Simulation summary

compound; symmetry; system; method; remark; result
Sr2FeN2; P-1; (011) surface; r²SCAN; may be polar; E_surf 0.93 J/m2
zirconium telluride Zr3Te; I-4; (110) surface plane; r²SCAN; -; ΔE_ads of undissociated N2 at the r²SCAN level -3.28 eV
Cd15NiSi16N32; P1; -; r²SCAN; the magnetic order is undecided; "maximum local magnetic moment 1.55 μB; saturation magnetization 0.03 T; lowest energy among non-FM spin configurations, referenced to FM 0.0 meV per magnetic atom"
Y8MnTi4Sn3O28; P2/m; -; r2SCANh; -; volume 11.9 Å^3/atom
CaRhZn2 intermetallic; Pnma; -; r²SCAN; -; magnetic moment 0.00 Bohr magnetons per atom
tungsten molybdenum oxide WMo2O6; P42/mnm; -; r2SCAN+U+rVV10; -; theoretical bandgap energy 1.48 eV
HgTi3N2; P63/mmc; -; PBEsol; -; magnetic moment 0.00 Bohr magnetons per atom
iron aluminum silicide Fe8Al2Si; C2/m; -; PBEsol; -; "shear modulus 100 GPa; Young's modulus E 258 GPa"